{"compound": "transition state of the gas-phase oxidative addition Ir(acac)(CO)2 + HI → IrH(acac)I(CO)2", "system": "singlet path; acac: acetylacetonate", "method": "ωB97X-D3(BJ)", "magnitude of the imaginary frequency [cm-1]": 239, "total Hirshfeld charge on the first reactant's atoms [e]": 0.20}
{"compound": "reactant complex of the gas-phase reaction Al(CH3CH(CH3)O)(CH3)2 + Si(OH)(CH3)(OSiH3)2 → Al(OSi(CH3)(OSiH3)2)(CH3)2 + CH3CH(CH3)OH", "system": "singlet; second reactant: a molecular model of a silanol beside a methyl; surface modeled: a low-k organosilicate", "method": "ωB97X-D3(BJ)", "Al-O distance (bond that the reaction breaks) [Å]": 1.76, "Al-O Mayer bond order (bond that the reaction breaks)": 0.89, "H-O distance (bond that the reaction breaks) [Å]": 1.00, "H-O Mayer bond order (bond that the reaction breaks)": 0.82, "Al-O distance (bond that the reaction forms) [Å]": 3.19, "Al-O Mayer bond order (bond that the reaction forms)": 0.04}
{"compound": "a free-standing (-111) film of 6 cation layers cut from monoclinic (P21/c) ZrO2", "system": "bare, doped with 2 La for Zr and 1 O vacancy per 44 Å² cell, dopants in the outermost cation layer", "method": "one-shot HSE06 on r2SCAN+rVV10 orbitals and geometries", "remark": "the same calculation in r2SCAN+rVV10 missed its lab check", "segregation energy from the film's middle (negative if favorable) [eV per La]": -1.468}
{"compound": "decomposition of surface-bound Rh(cyclo-CCHCHCHCH)(C2H4)2 to adsorbed Rh(C2H4)2 and adsorbed cyclo-CCHCHCHCH on rhodium (211)", "method": "optB88-vdW//rev-vdW-DF2", "remark": "the same calculation in rev-vdW-DF2 missed its lab check; no saddle, and the path may rise further", "energy of the proposed path's top above the adsorbed reactant [eV]": 0.72}